Task: estimate the TM result for the (100) CaZnGa3 surface (I-4m2, no. 119) (8.3 Å film).
Answer: calculated bandgap 0.00 eV

Q: What does HSE06 give for the (0001) Mn3Ga4 surface (R-3m, no. 166) (6.5 Å film)?
A: The calculated bandgap is 0.00 eV.

Q: What does HSE06 give for the (001) surface of ScCuGa2 (Cmcm) (9.5 Å film)?
A: The calculated bandgap is 0.00 eV.

Q: What does HSE06 give for the (11-20) Ta3Ru4Al surface (R-3m, no. 166) (6.6 Å film)?
A: The calculated bandgap is 0.00 eV.

Task: estimate the HSE06 result for Cr2Ti4TaNbN8 (C2/m, no. 12).
Answer: calculated bandgap 0.00 eV

Q: What does r2SCAN+rVV10 give for the (110) Fe3Co3Ni surface (I4mm, no. 107) (8.7 Å film)?
A: The calculated bandgap is 0.00 eV.

Q: What does MS-PBEl give for BaSe (barium selenide) (Pm-3m, no. 221)?
A: The calculated bandgap is 1.70 eV.
In experiments on BaSe (Fm-3m), the band gap is 3.7 eV.

Q: What does HSE06 give for the (11-20) PtCu6 surface (R-3, no. 148) (10.2 Å film)?
A: The calculated bandgap is 0.00 eV.